Calculated properties

[r2SCAN] B2GeNi6 in Immm: plasma frequency = 2.94 eV, rms Fermi velocity = 2.35 ×10⁵ m/s, resistivity times mean free path = 15.0 ×10⁻¹⁶ Ω m², lowest plasma frequency = 2.81 eV, highest plasma frequency = 3.05 eV, resistivity times mean free path along best axis = 14.3 ×10⁻¹⁶ Ω m²
[r2SCAN] Ge2NiPt in P2_1/m: plasma frequency = 4.57 eV, rms Fermi velocity = 5.61 ×10⁵ m/s, resistivity times mean free path = 14.4 ×10⁻¹⁶ Ω m², lowest plasma frequency = 4.13 eV, highest plasma frequency = 5.18 eV, resistivity times mean free path along best axis = 11.8 ×10⁻¹⁶ Ω m²